{"formula": "near-interface C dangling bond (top-layer C_Si, three C–C back bonds) in model 4 of polar-face 4H-SiC/SiO₂", "case": "0.9 Å into the 4H-SiC from interface 1, the Si face, (0001), of 4H-SiC against SiO2, total charge 0, reaction: C• + H2O → C-OH + H", "xc": "HSE06", "remark": "one path at one site in one model; not checked against measurements", "EIS − E(DB⁰) − E(H₂O, gas) [eV]": 0.21, "TS energy referenced to the separated reactants, neutral dangling bond and gas-phase H₂O [eV]": 2.61, "final-state energy on the reaction path, measured from the unreacted neutral dangling bond and isolated H₂O [eV]": 1.74}
{"formula": "Si₂Ge≡Si• centre near the HfO₂/SiO₂/Si₀.₇₅Ge₀.₂₅(001) interface, Si₀.₇₅Ge₀.₂₅ pseudomorphically strained to Si", "case": "0.4 Å into the Si0.75Ge0.25 from interface 1, the upper (001) face of Si0.75Ge0.25 against SiO2, total charge 0, reaction: Si• + H2O → Si-OH + H", "xc": "HSE06", "remark": "one path at one site in one model; the released atom ends up bonded, not free; the start differs between HSE06 and r2SCAN; not checked against measurements", "EIS − E(DB⁰) − E(H₂O, gas) [eV]": -0.09}
{"formula": "trivalent Si center back-bonded to two Si atoms and one O atom near the interface of Si(001)/SiO₂/HfO₂", "case": "0.6 Å into the Si from interface 1, the upper (001) face of Si against SiO2, total charge 0, reaction: Si• + H2O → Si-OH + H", "xc": "r2SCAN", "remark": "one path at one site in one model; the released atom ends up bonded, not free; an end point may not be fully relaxed; not checked against measurements", "EIS − E(DB⁰) − E(H₂O, gas) [eV]": -1.64, "TS energy referenced to the separated reactants, neutral dangling bond and gas-phase H₂O [eV]": 0.35, "final-state energy on the reaction path, measured from the unreacted neutral dangling bond and isolated H₂O [eV]": -0.32}
{"formula": "Ge-centred dangling bond with O₂Ge back-bonds near the interface of GeO₂ on Ge(001), model #2", "case": "1.1 Å into the amorphous GeO2 from interface 1, total charge 0, reaction: Ge• + H2O → Ge-OH + H", "xc": "r2SCAN", "remark": "one path at one site in one model; the released atom ends up bonded, not free; an end point may not be fully relaxed; the path dips below its start; not checked against measurements", "EIS − E(DB⁰) − E(H₂O, gas) [eV]": -0.14}